Calculated properties

α-cristobalite SiO2(101) with 4.9 OCH3 per nm², surface C atom (bonded to 3 H, and to S of the adsorbate; 0.8 Å above the adsorbate-free surface's top heavy atom) beside reacted EtSH (split into C3H8S (with CH3 from the slab, with no bond to the surface) and H (on O)), coverage 0.61 per nm² by r2SCAN+rVV10 (remark: other products may be lower) => C–H bond length 1.09 Å, length of the C-S bond to the adsorbed species 1.80 Å